Computed values

ZrBeC (P63/mmc), spin-orbit: if heavy / r2SCAN / line resistivity at 8 nm linewidth and 300 K (square cross-section, r2SCAN with any spin-orbit coupling correction): 29.2 μΩ·cm
Zn$_{4}$MgSe$_{5}$ (P3m1, #156) / r2SCAN / V/N: 23.4 Å3/atom
CuBa$_{2}$NSe (P4/mmm, #123) / HSE06 / net magnetization: 0.00 μ_B/atom
BeNiY$_{2}$Si$_{2}$ (Pmm2, #25) / r2SCAN / calculated energy gap: 0.00 eV
Mo$_{3}$W (Fm-3m, #225) / r2SCAN / heat of formation: -0.01 eV atom⁻¹
W$_{3}$Ta$_{2}$OsGa$_{2}$Mg$_{2}$Sr$_{4}$Ba$_{6}$O$_{30}$ (P3m1, #156) / r2SCAN+U / calculated density: 7.41 g/cm3 / decomposition energy ΔE$_{d}$ (compound minus competing phases): 84 meV per atom
Pt$_{2}$FeAgO$_{6}$ (C2/m, #12) / r2SCAN+U (remark: the magnetic order is undecided) / highest magnetic moment on any atom: 4.00 μ_B / magnetic polarization J: 0.40 T / E(lowest non-FM order) − E(FM): 0.0 meV per magnetic atom
KCaVO4 (P21/c), temperature: 300 / Boltzmann equation in PET-MAD, on a structure that the potential relaxed and DFT didn't / MLIP-BTE fraction of phonon thermal conductivity arising from intermode tunneling at 300 K: 37.30 % / 4ph share of the total scattering rate of heat-carrying phonons at 300 K (phonon BTE with an ML potential): 15.7 % / cutoff MFP giving half of the total lattice thermal conductivity at 300 K by the BTE with a machine-learned force field: 4.6 nm / lattice thermal conductivity along the a axis at 300 K from the Boltzmann transport equation with a machine learning interatomic potential: 1.24 W/(m·K) / lattice contribution to the thermal conductivity along b at 300 K (Boltzmann transport, ML interatomic potential): 0.94 W/(m·K) / lattice contribution to the c-axis thermal conductivity at 300 K from Boltzmann transport theory with a machine learning potential (MLP): 0.92 W/(m·K)